## SrAg2In [F-43m]
LDA (VWN) results
density of states within about 0.2 eV of the Fermi energy: 0.625 states/eV per atom

## tetragonal Ga₅FeLa [P4/mmm]
DFT-LDA results
remark: not the ground state; doubtful
density of states within about 0.2 eV of the Fermi energy: 0.470 states/eV per atom

## trigonal Ge₂SSe₂Te [P3m1]
r2SCAN+rVV10 results
density of states within about 0.2 eV of the Fermi energy: 0.322 states/eV per atom

## Sc2PBi [P63/mmc], at 0.5 GPa
DFT (PBEsol) results
density of states within about 0.2 eV of the Fermi energy: 0.658 states/eV per atom